Calculated properties

A Vac(Ga)-S(N) pair in wurtzite GaN (No. 186) (net spin 1 μB at charge -1 and 0 μB at charge -2) was studied in r²SCAN, where its mass-weighted displacement ΔQ between the charge states (-1/-2) equals 1.49 amu^½ Å and its largest displacement of an atom between the charge states (-1/-2) equals 0.09 Å.

Within ωB97M-V/SMD//B3LYP-D4 with no outer waters, aqueous-phase [WO(C7H4O3)(OH)2(H2O)] (distorted octahedral, singlet, ligand bound by 1 carboxyl O and 1 phenolic O; ligand, in any protonation state: salicylate) is found to have a HOMO energy of -8.890 eV, a LUMO energy (may be a diffuse state) of -0.205 eV, a continuum solvation energy of -150.5 kJ/mol and a dipole moment of 13.85 D.